First-principles data

RPBE ΔSCF on r2SCAN+rVV10 geometries run on clean Co(0001), surface Co atom (bonded to 9 Co, and to 2 C and O of the adsorbate; 0.1 Å above the adsorbate-free surface's top heavy atom) beside intact adsorbed acetylacetone (enol), coverage 1.19 per nm² (remark: its lab check passed, but had no case like this; its calibration, in a metal, may not carry over; about the mean of a spin-split line) finished: core-level Co 2p3/2 binding energy (from the Fermi level, calibrated to one measured line) = 778.16 eV
RPBE ΔSCF on r2SCAN+rVV10 geometries run on clean Si-Co-Si trilayer-terminated CoSi2(111), surface Co atom (bonded to 6 Si, and to S of the adsorbate; level with the adsorbate-free surface's top heavy atom) beside reacted SF6 (split into F3S (on Co) and 3 × F (on Si)), coverage 0.91 per nm² (remark: its lab check passed, but had no case like this; its calibration, in a metal, may not carry over; other products may be lower) finished: core-level Co 2p3/2 binding energy (from the Fermi level, calibrated to one measured line) = 779.39 eV